r2SCAN run on ZrPdPtAl (F4̄3m, #216) finished: density = 10.5 g cm⁻³
r2SCAN run on Ag2GeO2F2 (C2/m) finished: density = 7.00 g cm⁻³
r2SCAN run on InSn₂ (C2/m, #12) finished: density = 7.24 g cm⁻³
r2SCAN run on Y₂GeWO₈ (I4̄, #82) finished: density = 6.52 g cm⁻³